Computed values

Formula & Symmetry & System & Functional & Remark & Result \\
\hline
Si(001)–Si$_4$O$_5$N$_2$ interface & - & N atom (bonded to 3 Si at 1.69 to 1.94 Å; 4.3 Å from the defect's centre; 1.8 Å into the amorphous Si4O5N2 from the interface) at a Si dangling bond (backed by three Si, a model of the Pb1 centre) with added O (charge -1; 0.2 Å into the Si from the interface) in a stack & HSE06 ΔSCF & atoms' shifts narrowly missed their lab check; one small model of the interface & N 1s binding energy shift relative to the average inside the defect-free amorphous Si$_4$O$_5$N$_2$ -2.15 eV \\
SiHCl$_3$/CoSi$_2$(111) (Si termination, PF$_3$ precoverage 1.8 nm⁻²) & - & cell cross-section 1.12 nm^2 & optB88-vdW//rev-vdW-DF2 & the same calculation in rev-vdW-DF2 missed its lab check on clean surfaces & chemisorption or physisorption energy (negative if bound) -0.63 eV; weakening of adsorption relative to the clean surface (positive if weaker) -0.13 eV \\
amorphous Ga-Zn oxide (Ga:Zn = 5:1) & - & O atom (bonded to 3 Ga; 3.88 Å from the defect) at an O vacancy holding one H (charge +1; as H on metal; the missing O was bonded to 2 Ga and 1 Zn; nearest metals Ga at 1.8 Å, Ga at 2.2 Å, Zn at 2.4 Å, Ga at 2.9 Å and Ga at 3.1 Å) & HSE06 on r²SCAN geometries & such values missed their lab check; a learned potential made the glass & ¹⁷O QCC (C_Q) 6.24 MHz \\
uncovered (110) surface of SnO$_2$ with the rutile structure & - & ordered monolayer of the sulfonic acid C12H26O3S (R-SO3H → RSO3* + H*, R = dodecyl, H* on a surface anion), packing density 2.33 molecules/nm², 1 per supercell & r²SCAN+rVV10 on rev-vdW-DF2 geometries & this kind of calculation missed its lab check; sensitive to the slab's thickness; such changes were mostly too negative & WF shift vs. uncoated substrate (flat-band vacuum-level step) -1.26 eV \\
α-quartz SiO2 & P3221 & Ge on Si's site next to interstitial Na, net spin 1 μB at charge 0 and 0 μB at charge -1, in a metastable form at charge -1 & HSE06 hybrid DFT & one charge is never the lowest (negative U); such barriers missed their lab check, and real ones can be far lower & classical thermal barrier for electron capture from the 1D configuration-coordinate model, starting charge state 0 0.05 eV; Marcus barrier height for electron trapping at the defect with charge 0 0.04 eV; E$_b$ (Marcus), hole capture, q = -1 1.79 eV \\
bare Co(0001) & - & ordered monolayer of the thiol C6H5F9S (R-SH → RS* + ½ H2, R = 1H,1H,2H,2H-perfluorohexyl), 3.17 molecules per nm², 1 per cell & BEEF-vdW on rev-vdW-DF2 geometries & not checked against measurements; uncertain by about 0.2 μB & spin moment change Δm$_s$ of the FM slab on coating -0.5 μB per molecule \\
wurtzite aluminium nitride & P6$_3$mc, No. 186 & Ta$_{\mathrm{Al}}$ defect, charge state +1, 1 unpaired electron, free-carrier scattering neglected, defect concentration 1×10²⁰ cm⁻³, directionally averaged & PBEsol (partly with r²SCAN force constants) + T-matrix and Boltzmann transport & the same calculation in r2SCAN missed its lab check on dopants that give free carriers; the defect's scattering is probably a little low; leaves out scattering by the defect's spin or reorientation; from a small supercell, whose images affect the defect strongly; the force constants are rough; sensitive to a small gap between the defect's levels & lattice thermal conductivity reduction at 300 K 70 %; increase in thermal resistivity at 300 K 7.4 m K/kW \\
amorphous In-Zn oxide (In:Zn = 5:1) & - & In atom (bonded to 6 O; 3.78 Å from the defect) at an O vacancy (charge 0; the missing O was bonded to 4 In; nearest metals In at 1.9 Å, In at 1.9 Å, In at 2.3 Å, In at 2.4 Å and In at 3.8 Å) & HSE06 on r²SCAN geometries & such values missed their lab check, which had only other elements; a learned potential made the glass; it may ionize in a larger cell; the sign means little, as η is near 1 & ¹¹⁵In NQCC (C_Q) -164 MHz \\